r²SCAN gives F7LaSi (space group P2_1/m) a cell volume per atom of 13.4 Å³/atom. r2SCAN+rVV10 gives Au2Br8Sr (space group I422) a cell volume per atom of 31.0 Å³/atom.